DFT results

[HSE06] a Si vacancy near the interface of SiO2 on 4H-SiC(11-20), 6.8 Å into the 4H-SiC from interface 1, at a site bonded to 4 C (remark: one site in one model): net spin moment (charge state -4) = 0.00 μB, shortest distance across the vacancy, C-C (charge state -4) = 3.32 Å
[HSE06] P on Si's site with added H near the interface of HfO2/SiO2 on Si(001), interface 1 (SiO2 on the upper Si(001) face), 3.1 Å into the Si (remark: one site in one model; the passivant doesn't stay bonded at the defect): net spin moment (charge state 0) = 0.00 μB
[HSE06] O-deficient site (V_O) with added H close to the a-HfO2/a-SiO2 interface, 1.5 angstroms inside the SiO2 (amorphous) from interface 1 (remark: one site in one model): net spin moment (charge state 0) = 1 μB, length of the H atom's shortest bond, to Si (charge state 0) = 1.492 Å, intrinsic atomic orbital (IAO) charge of the H atom (charge state 0) = -0.18 e, largest Hirshfeld spin of one atom, on Hf (charge state 0) = 0.43 μB
[HSE06] arsenic vacancy (V_As) in the vicinity of the Al2O3/In0.5Ga0.5As(110) interface, In0.5Ga0.5As side of interface 2 (lower (110) face, against Al2O3), 9.1 Å deep, coordinated by 2 Ga + 2 In (remark: one site in one model): net spin moment (charge state +1) = 0.00 μB, shortest distance across the vacancy, In-In (charge state +1) = 3.09 Å